Computed values

According to LDA on r2SCAN+rVV10 geometries, V_O at the 180° (010) domain wall in orthorhombic Pca2_1 HfO$_{2}$ (with the tetragonal pattern kept and the polar layers in register, at +1% biaxial strain across the polar axis, charge 0, defect at (0.25, 0.75, 0.25) of the non-polar parent's cell, 3-fold O site, one defect per 53 Å² of wall, wall moving with oxygen staying in its cation tetrahedron) (remark: not checked against measurements) has an overall activation energy for the domain wall to cross the defect, easier direction of 0.309 eV and a largest overall uphill energy for the domain wall to get past the defect, harder of the two directions of 0.311 eV. According to LAK on r2SCAN geometries, an O atom (bonded to 2 Ga and 1 Zn; 2.69 Å from the defect) at an O vacancy with one H 3.1 Å away (charge -1; as H on metal; the missing O was bonded to 1 In, 2 Ga and 1 Zn; the metals nearest to the vacant site are Zn at 1.6 Å, In at 2.0 Å, Ga at 2.3 Å, In at 3.2 Å and Ga at 3.4 Å) in low-density amorphous structure of InGaZnO$_{4}$ at 5.24 grams per cubic centimetre (remark: such values missed their lab check; a learned potential made the glass; it may ionize in a larger cell; metals trap two of the electrons, and in HSE06 such forms are almost never as stable as charge +1) has a C_Q(¹⁷O) of 4.37 MHz. According to r2SCAN+rVV10, the band of the in-plane vibration of H bonded to three Mo (mixed with the up-and-down vibration of H bonded to three Mo; the 3rd highest in wavenumber of 3 such; one mode per cell) at the reacting site after the step SiH2* → SiH* + H* (earlier: SiH4 dissociates at its bond to H, then the fragment gives H to the face) on Mo(110) (clean) (cell area 1.1 nm²) (remark: not checked against measurements; the product may have lower forms) has an out-of-plane IR intensity per cell of 0.4 km/mol. According to r2SCAN+rVV10, Ni_4/SiO$_{2}$(101) (α-cristobalite, 2.4 OSiMe3 nm⁻², 2.4 OH nm⁻²) (most stable configuration found, no reaction with the surface) (remark: this method missed its lab check; may include a change of the surface itself; an atom lies within the surface; rests on an intact structure that is metastable against reacting with the surface) has a cluster binding energy per atom vs. separated adatoms on the surface (positive = bound) of 1.00 eV, a detachment energy of one atom to an isolated adatom of 1.58 eV, an energy per metal atom referenced to the bulk phase of the metal of 2.31 eV, a mean adsorption energy per atom relative to free atoms (positive = exothermic) of 2.54 eV and an energy cost of dividing into two surface-bound clusters with 2 and 2 atoms of 2.64 eV. According to transition-state theory on RPBE with r2SCAN+rVV10's prefactor, an isolated Au adatom on Ir(111) under 3% biaxial tensile strain (remark: not checked against measurements; only a scale, as the barrier is under 3 kT) has a per-path rate constant for hopping in the lowest-barrier direction at 400 °C of 9.3e+10 s⁻¹. According to HSE06 on r2SCAN geometries, Cd-substituted 4H-SiC (P63mc, 2.78% of C atoms replaced, dopant density 1.3×10²¹ cm⁻³) (neutral dopant in a periodic supercell, hexagonal site with 4 Si neighbors, undoped r2SCAN lattice parameters, 3m site symmetry, without SOC) (remark: not checked against measurements) has a calculated E$_{C}$ − E$_{V}$ of the undoped host of 3.137 eV. According to TASK on r2SCAN geometries, Be-substituted AlAs (F-43m, 1.56% Be occupancy on the Al site, 3.4×10²⁰ cm⁻³) (periodic dopants in charge state q = 0, undoped lattice parameters from r2SCAN, w/o SOC) (remark: not checked against measurements) has an E$_{VBM}$ − E$_{F}$ of the pure host at equal hole concentration with a homogeneous compensating background charge of 0.091 eV. At the PBE0-D3(BJ)/SMD//B3LYP-D4 level, the aqueous cleavage of the Si-O bond of Si(OH)2-O in the ring Si(OH)2O(SiH2O) (a cluster model of strained SiO2) by HF with H3PO4 (3 further explicit waters, etchant at 1 mol/L, its parts already together, associative path) (remark: this method missed its lab check) shows a ΔG‡ at 25 °C (maximum rise in G from the reactants or any prior minimum) of 21.3 kJ mol⁻¹ and a lg(k/s⁻¹) per bond from Eyring theory at 25 °C and c(preassociated etchant) = 1 mol/L of 9.1. At the HSE06 level, a regular Si–N bond near the Si$_{3}$N$_{4}$/Al$_{0.25}$Ga$_{0.75}$N interface on the polar faces (1.1 Å into the amorphous Si3N4 from interface 2, the N face, (000-1), of Al0.25Ga0.75N against Si3N4, total charge 0, reaction: Si-N + H2O → Si-OH + H-N) (remark: one path at one site in one model; the bonds that change differ from those named; an end point may not be fully relaxed; may include a change elsewhere in the stack; the path dips below its end; not checked against measurements) shows an energy of the final state with respect to the neutral site plus free H$_{2}$O of -0.10 eV. At the HSE06 level, a Nb substitutional on Al (Nb$_\text{Al}$) in tetragonal Al$_{2}$SbAs in P$\bar{4}$m2 (alloy with ordered site occupancies) shows a zero-phonon transition energy for electron capture by the q = +1 defect of 1.05 eV, a relaxation energy for electron capture in charge state +1 of 0.13 eV, a mean energy of the phonons coupled to electron capture by a center of charge +1 of 32 meV, a lower-bound Huang-Rhys factor for capture of an electron by the defect with charge +1 of 4.2, a classical CC-diagram barrier to nonradiative electron trapping by a defect of charge +1 of 1.58 eV and a vertical emission energy for radiative electron capture by the +1 state of 0.92 eV. According to harmonic transition-state theory on RPBE//rev-vdW-DF2, the dissociation of adsorbed (CH₃)₂NNH₂ into adsorbed CH₃N(CH₂)NH₂ and H on CH₃-precovered Ru(0001) (5.9 CH₃ per nm²) (surface cell area 1.02 nm²) (remark: may be too fast, as any rise to the separated fragments isn't counted; the reactant is unbound in this method, so this means little) has a log₁₀ of the forward rate constant k$_{f}$ (s⁻¹) at 200 °C of 1.7, a log₁₀ of the forward rate constant k$_{f}$ (s⁻¹) at 300 °C of 3.5 and a log₁₀ of the forward rate constant k$_{f}$ (s⁻¹) at 400 °C of 4.7. According to TASK on r2SCAN+rVV10 geometries, a shorted capacitor of polar (Pca21) Hf0.5Zr0.5O2 (001) between O-ended IrO2(100) electrodes (8 cation planes thick, ordered alloy, rutile IrO2 strained to fit the film, abrupt single-domain model, polarization counted from cubic fluorite, with 1/2 O removed for each outermost cation at its top interface, polarized away from the top interface) (remark: the same calculation in HSE06 missed its lab check) has an n-type Schottky barrier with polarisation pointing away from the interface of 2.87 eV, a Φ$_{n}$ (P pointing toward the interface) of 1.89 eV, a hole SBH at the interface on the tail side of the polarization vector of 2.45 eV and a φ$_{Bp}$ at the interface where P points from the film into the electrode of 3.43 eV. According to r2SCAN+rVV10//rev-vdW-DF2, MoI$_{4}$* + Si* → MoI$_{3}$* + SiI* on Si-terminated tetragonal MoSi$_{2}$(112) with a Si precoverage of 16.9 per nm² (surface cell area 1.24 nm²) (remark: the same calculation in rev-vdW-DF2 missed its lab check on clean surfaces' barriers; the layer has a lower arrangement that the search missed; the barrier may be too high, as the path starts above the reactants' lowest state; the surface itself rearranges; the layer rearranges into a lower form than its reference; the clean surface's value is doubtful) has a ΔE$_{a}$,app (covered − clean), with gas-phase reference states of 0.24 eV. According to ωB97X-D3(BJ), the reactant complex of the gas-phase ligand exchange V(N(CH3)2)4 + AlCl3 → V(N(CH3)2)3Cl + Al(N(CH3)2)Cl2 (multiplicity: doublet) has a d(Al–N) for the bond formed by the reaction of 1.93 Å and an aluminum-nitrogen bond order from Mayer analysis for the bond that the reaction forms of 0.65. At the ωB97M-V/C-PCM//B3LYP-D4 level, Si-N bond breaking by acid hydrolysis (H$_{3}$O⁺ in water, Si3N4 cluster model SiF$_{3}$-NHSiH$_{3}$) (extra explicit waters: 4, etchant: 1 M, mechanism: associative) (remark: this method missed its lab check; probably too high, as the hydronium must stay beside the bond; ωB97M-V's Si-N barriers are far below those from measured etch rates) shows a ΔG‡ at 25 °C (maximum rise in G from the reactants or any prior minimum) of 58.7 kJ mol⁻¹ and a log10(k$_{Eyring}$/s⁻¹) per bond at 25 °C with 1 mol/L etchant of 2.5. According to PBEsol, the band of the symmetric Si-H stretch of SiH3 bonded to Ge (one mode per cell) at the reacting site after the step SiH3CH3(g) → SiH3* + CH3* (at the two atoms of one dimer (bare Si and bare Ge)) on otherwise H-covered Si(001)-2×1 (2.4 nm² cell) (remark: the product may have lower forms) has a harmonic wavenumber of 2129 1/cm. According to HSE06 on r2SCAN+rVV10 geometries, P42/nmc tetragonal Hf$_{0.5}$Zr$_{0.5}$O$_{2}$, Ba on 3.12% of cation sites, compensating O vacancies on 1.56% of O sites (coherent with the (111) plane of the polar phase at -2% biaxial strain, in its own most stable orientation, one SQS supercell (Zr$_{16}$Hf$_{15}$BaO$_{63}$)) (remark: the same calculation in r2SCAN+rVV10 missed its lab check; the tetragonal cell is distorted, and is tetragonal only on average) has a ΔE vs. polar Pca21 film of 3.5 meV per formula unit. At the HSE06 level, a pair made of a Zn substitutional on In and a Zn substitutional on In (Zn$_\text{In}$–Zn$_\text{In}$) in bixbyite In$_{2}$O$_{3}$ (charge -1, spin 1/2, on the In site with 6 O at a mean 2.18 Å and the In site with 6 O at a mean 2.19 Å, about C1 symmetry, nucleus: In with 6 O at 2.15 to 2.26 Å, 4.06 Å from the atom with the most spin) (remark: this charge is never the stable one; the isotropic part lacks core polarization) shows a smallest-magnitude principal component of the indium-115 hyperfine interaction of -42.3 MHz, a ¹¹⁵In A-tensor principal component (middle in magnitude) of -44.4 MHz and a largest-magnitude principal value of the ¹¹⁵In hyperfine tensor of -45.3 MHz. At the G0W0@r2SCAN + r2SCAN relaxation energies level, a Ru substitutional on Si (Ru$_\text{Si}$) in zircon (ZrSiO$_{4}$) (remark: less sure for a partly filled d or f shell; the host's gap may be too narrow; not converged with the cell's size; not checked against measurements) shows a (+/0) thermodynamic transition level above the valence band edge of 3.00 eV and a (0/-) thermodynamic transition level above the valence band edge of 4.01 eV. At the PBEsol level, the band of the antisymmetric C-H stretch of CH3 bonded to O (4 modes per cell) at the reacting site after the step O-H* + SiPh(OMe)3 → O-SiPh(OMe)2* + MeOH on hydroxylated α-Al2O3(0001), with 15.3 bridging OH per nm² (1.4 nm² cell) (remark: such values missed their lab check in r2SCAN+rVV10; the product may have lower forms) shows an intensity-weighted mean harmonic frequency of 3000 1/cm. According to binary-encounter-Bethe (BEB) theory on G0W0 levels//ωB97X-D3(BJ), gaseous AlH3(NEtMe2) (name: (ethyldimethylamine)trihydridoaluminium (DMEAA)) (remark: not checked against measurements) has a 70 eV total electron ionisation (EI) cross-section of 18.3 Å², a 100 eV total electron ionisation (EI) cross-section of 17.5 Å², a 200 eV total electron ionisation (EI) cross-section of 13.6 Å², a 500 eV total electron ionisation (EI) cross-section of 7.83 Å² and a 1000 eV total electron ionisation (EI) cross-section of 4.71 Å². At the LC-ωPBE-D3(BJ)/SMD//B3LYP-D4 level, SiHF$_{2}$(SiH$_{3}$) + HOCl → HCl + SiHF$_{2}$(OSiH$_{3}$) (in water) (non-ionized species at 1 mol·L⁻¹ in pure water, solvent not modeled explicitly) (remark: checked against only a few measurements) shows a Gibbs free energy of reaction at 25 °C of -459.6 kJ mol⁻¹. At the ωB97M-V//ωB97X-D3(BJ) level, gaseous SiCl3(hfac) (name: trichloro(hexafluoroacetylacetonato)silane) shows an O 2p character of the vertically ionized orbital of 69 %, a C 2p character of the vertically ionized orbital of 16 %, a F 2p character of the vertically ionized orbital of 6 %, a C 2s character of the vertically ionized orbital of 4 % and an RMS radius of the orbital vacated by vertical ionization of 1.6 Å. According to HSE06, N on O's site next to Y on Hf's site in HfZrO4 in Pc (polar orthorhombic phase, Hf and Zr in alternate (001) planes, charge +3, spin 1/2, on the O site with 2 Hf and 1 Zr at a mean 2.11 Å, about C1 symmetry, nucleus: O with 1 N at 1.33 Å, 2 Zr at 2.24 to 2.27 Å and 1 Hf at 2.70 Å, 1.33 Å from the atom with the most spin) has a ¹⁷O A-tensor eigenvalue of smallest magnitude of 14.7 MHz, an oxygen-17 hyperfine interaction tensor eigenvalue with the middle absolute value of 16.9 MHz, a ¹⁷O A-tensor eigenvalue of largest magnitude of -100 MHz and a core-polarisation term of the isotropic ¹⁷O HFCC of 30.6 MHz. At the r2SCAN + one-dimensional multiphonon theory with HSE06 coupling level, C on As's site next to a vacancy of Ga in zinc-blende GaAs in F-43m (net spin 2 μB at charge -2 and 1 μB at charge -3) (remark: the pair isn't bound at some charges; other routes probably dominate; such values missed their lab check badly, and real capture can be far faster) shows an electron capture cross-section σ$_{n}$ at 300 K via direct multiphonon emission, defect charge q = -2 before capture of 3.1e-20 cm². According to HSE06, a pair made of an O substitutional on C and a C vacancy (O$_\text{C}$–V$_\text{C}$) in 4H-SiC (at the h site of C and the k site of C, spin moment 0 μB in charge state +2 and 1 μB in charge state +1) (remark: from an extrapolated curve; such barriers missed their lab check, and real ones can be far lower) has an electron capture barrier E$_{b}$ (classical, CCD, initial charge state q = +2) of 0.70 eV. According to ωB97M-V/SMD//B3LYP-D4 with 12 explicit outer waters, the aqueous complexation reaction [Ga(H$_{2}$O)$_{6}$]³⁺ + C$_{5}$H$_{8}$NO$_{2}$⁻ = [Ga(C$_{5}$H$_{8}$NO$_{2}$)(H$_{2}$O)$_{4}$]²⁺ + 2 H$_{2}$O (ligand, in any protonation state: L-prolinate) (remark: this method missed its lab check; the method's mean absolute error on like measurements is 2.5 log units) has a log10 of the stability constant at 25 °C of 11.8 and a standard reaction free energy ΔG° at 25 °C of -67.1 kJ mol⁻¹. At the transition-state theory on RPBE with PBEsol's prefactor level, a single Mn adatom on Pd(111) (remark: the same calculation in r2SCAN+rVV10 missed its lab check on barriers; the slab's magnetism may be an artefact) shows a per-path rate constant for hopping in the lowest-barrier direction at 25 °C of 3.8e+10 s⁻¹ and a per-path rate constant for hopping in the lowest-barrier direction at 100 °C of 8.7e+10 s⁻¹. At the LAK with a full core hole on r2SCAN geometries level, an O atom (neighbours Ga at 1.81 Å (which has 4 O), In at 2.11 Å (5 O), In at 2.16 Å (6 O)) in a-In–Ga–Zn–O with cation ratio In:Ga:Zn = 3:2:1 (undefected host, quenched structure no. 3, broadening width 1 eV, energies corrected to reproduce the experimental peak in ZnO) (remark: not checked against measurements; a learned potential made the glass) shows a maximum cross-section σ$_{max}$ of the 1st of 3 O K-edge absorption peaks of 0.97 Mb, an oxygen K-edge photoabsorption cross section at peak 2 of 3 of 0.87 Mb and a photoabsorption cross-section σ at the 3rd of 3 O K-edge peaks of 0.80 Mb. According to r2SCAN with semicore states, the 12 Zn atoms in a-In–Ga–Zn–O with cation ratio In:Ga:Zn = 1:4:1 (quenched, defect-free, sample ID 8) (remark: such values missed their lab check; a learned potential made the glass) has a mean absolute C_Q(⁶⁷Zn) (all sites) of 25.3 MHz, a mean absolute ⁶⁷Zn C_Q of the 8 ZnO4 sites of 24.2 MHz and a mean absolute ⁶⁷Zn C_Q of the 4 ZnO5 sites of 27.5 MHz. According to r2SCAN with semicore states, an O atom (bonded to 3 In and 1 Ga at 1.86 to 2.39 Å) in amorphous InGaO_x (In/Ga = 2/1) (quenched, defect-free, sample ID 8) (remark: such values missed their lab check; a learned potential made the glass) has a C_Q(¹⁷O) of 3.71 MHz. At the HISS level, W on Ga's site with added H near the interface of amorphous SiO2 on amorphous InGaZnO4 (0.3 Å into the amorphous InGaZnO4 from interface 1) (remark: one site in one model; the passivant doesn't stay bonded at the defect; includes a wider rearrangement of the stack; not checked against measurements) shows a binding energy with respect to atomic H (positive = exothermic binding), q = +1 → +1 of 2.00 eV.